DFT results

formula & symmetry & theory & result \\
\hline
CrSn2V3(PO4)6 & P1 & r2SCAN+U & electron effective mass m$_{e}$* (18° off the b-axis) 37 m_0; electron effective mass m$_{e}$* at 14° from the (001) normal 42 m_0 \\
UCsO$_{3}$F & P2$_{1}$/m, no. 11 & r²SCAN & b-axis electron effective mass 6.3 m_0 \\
TlHCO2 & Pnna & r²SCAN & electron effective mass along the a axis 0.40 m_0; b-axis electron effective mass 0.92 m_0; electron effective mass along the c axis 1.0 m_0 \\
C18H10Cl8CuF4N2S2 & P-1 & r2SCAN+rVV10 & electron effective mass along a direction 3° from [100] 11 m_0; electron m* at 13° relative to [111] 31 m_0 \\
barium metavanadate & P2$_{1}$/c, no. 14 & r²SCAN & b-axis electron effective mass 1.0 m_0; electron m* at 17° relative to [101] 6.7 m_0 \\
Sn(SH)I & C2/m & r2SCAN+rVV10 & electron effective mass along a direction 11° from [100] 0.19 m_0; b-axis electron effective mass 0.50 m_0; electron effective mass m$_{e}$* at 11° from the (001) normal 2.4 m_0 \\
Tl2Ag2ThTe4 & C2/m & r2SCAN+rVV10 & effective mass m$_{n}$* for electrons 7° away from the c axis 0.48 m_0; b-axis electron effective mass 0.50 m_0; effective electron mass at 7° to the a* axis 3.2 m_0 \\
C$_{11}$H$_{14}$ClNO$_{2}$ & P2$_{1}$, no. 4 & r2SCAN+rVV10 & b-axis electron effective mass 2.9 m_0; electron m* at 5° relative to [101] 12 m_0 \\